First-principles data

According to DFT (r2SCAN), Sn2GaAlPb2H2 in P3m1, trigonal has a formation energy of 0.18 eV/atom.
At the DFT (r2SCAN) level, Cd3MgTe4 in I-42m, tetragonal (-1.5% (110) biaxial strain) shows a calculated min. direct gap of 1.600 eV.
At the DFT (LDA) level, γ-germanium telluride in Pnma, orthorhombic (at 1 gigapascals) (remark: doubtful: the cell's symmetry or starting geometry may have kept it from a lower structure) shows a median optical excitation energy of 1.154 eV.
At the r2SCAN+rVV10 level, C5As4 in R3c, rhombohedral (at 6 gigapascals) shows a calculated band gap of 0.00 eV.